compound	space group	case	method	remark	top zone-centre optical mode [1/cm]
Zn3MgSe3Te	No. 38	(001) in-plane biaxial strain of +3%, no out-of-plane cell relaxation	r2SCAN	without LO-TO splitting	258